ZrNiGe [P4/nmm]
functional: DFT-PBEsol
ΔH_f: -0.83 eV/atom

AsP3 [R3], neutral As-site vacancy (VAs), 36-site supercell, μ_P at the P-rich limit
functional: DFT (LDA)
remark: doubtful: it includes the strain energy of another functional's geometry
formation energy: 2.62 eV

Ru3Ir2Co5 [P3m1]
functional: DFT-PBEsol
a: 2.633 Å
lattice parameter c: 20.42 Å

SrAuP [Pmmm], neutral P vacancy, 24-atom cell, from the pure elements
functional: PET-OMAD-S (machine-learned potential)
formation energy: 1.65 eV

L12 Au3Cu
functional: SG4
average DOS within approximately ±0.4 eV of the Fermi level: 0.270 states/eV per atom

beta-Li3VF6
functional: vdW-DF2
largest single-site spin moment (m_max): 1.822 Bohr magnetons

(100)-oriented Pb3SeTe2 surface [P4/nmm], film thickness 11.3 Å
functional: DFT-r2SCAN
conduction band minimum below the vacuum level: 3.98 eV

ScCr2Ga4 [I4/mmm]
functional: HSEsol
computed bandgap energy: 0.00 eV

Zr3NbS8 [R-3m], sheet, 2 layers
functional: r²SCAN+rVV10
mean nearest-neighbor separation: 2.516 Å
distance between the outermost atomic planes: 8.972 Å
mean interlayer distance: 6.000 Å

CuTi4InSe8 [I-4m2], neutral Cu-on-Se antisite defect (CuSe) (next to 1 Cu and 3 Ti), cell size N_atoms = 28
functional: WC
average DOS within approximately ±0.4 eV of the Fermi level: 0.555 states/eV per atom
degree of spin polarisation around E_F: 49.49 %
net spin magnetization integrated over the cell: 6.641 Bohr magnetons
largest single-site spin moment (m_max): 0.908 Bohr magnetons

Cu2CdSnSTe3 [Cm], As substitutional on Te (AsTe) (site 2 of 2), substitution level 1/12
functional: DFT-HSE06
remark: doubtful: a missing or small moment may come from starting with too little spin, or none
computed maximum bandgap in the neighbourhood of the Fermi energy: 0.560 eV
computed energy of the lowest unoccupied state relative to the highest occupied state: 0.000 eV

CoNi3CuAl5 [P4mm], neutral Ni-site vacancy (VNi) (site 2 of 3), 40-site supercell, all Δμ = 0 relative to the elemental phases
functional: SevenNet-0 (machine-learned potential)
formation energy: 1.10 eV

(010)-oriented MgCdSSe surface [Pm], film thickness 6.2 Å
functional: mBEEF
conduction band minimum below the vacuum level: 3.59 eV

La2ZnGa2 [C2/m], neutral Ga self-interstitial (Ga_i), 30-site supercell, all Δμ = 0 relative to the elemental phases
functional: PET-OMAD-S (machine-learned potential)
formation energy: 0.17 eV

V2WCr3 [Cmmm], (100) surface, 8.3 Å film
functional: DFT-PBEsol
surface energy σ: 3.36 J m-2

Ba2Bi2Se5 [P-3m1], neutral Ba vacancy, 36-atom cell
functional: r²SCAN+D3(BJ)
average outward relaxation of the first-neighbor shell around the defect: 0.164 Å
largest displacement magnitude among host-lattice atoms: 0.235 Å

SrPd2SiAs [I4mm], neutral As-site vacancy (VAs), 25-site supercell, all Δμ = 0 relative to the elemental phases
functional: DFT-r2SCAN
formation energy: 2.14 eV

NiHg4 [Im-3m]
functional: DFT-r2SCAN
average DOS within approximately ±0.4 eV of the Fermi level: 0.271 states/eV per atom

Pb4Se3Te [Cmmm], neutral Se-on-Pb antisite defect (SePb) (next to 4 Se and 2 Te), cell size N_atoms = 32
functional: LC-ωPBE
computed maximum bandgap in the neighbourhood of the Fermi energy: 4.282 eV
computed energy of the lowest unoccupied state relative to the highest occupied state: 4.282 eV

WIr2Al [P4/mmm]
functional: HSE12s+SOC
average DOS within approximately ±0.2 eV of the Fermi level: 0.181 states/eV per atom
avg. Fermi velocity v_F: 9.972 10⁵ m/s

Nb5Te4 [I4/m], N substitutional on Te (NTe), substitution level 1/12
functional: DFT-HSE06
substitution energy: 0.98 eV

(001)-oriented FeZn2 surface [Cmcm], film thickness 4.2 Å
functional: DFT-PBEsol
work function φ: 4.68 eV

(100)-oriented Mn3Ga2Al surface [Cmmm], film thickness 5.7 Å
functional: DFT-r2SCAN
mean nearest-neighbor separation: 2.653 Å
film thickness measured between the outermost atomic centers: 4.144 Å
shortest interatomic distance: 2.643 Å

V5Ga2Si [Fmmm], neutral Si vacancy, 32-atom cell, from the pure elements
functional: r²SCAN+SOC
remark: doubtful: it includes the strain energy of another functional's geometry
formation energy: 4.66 eV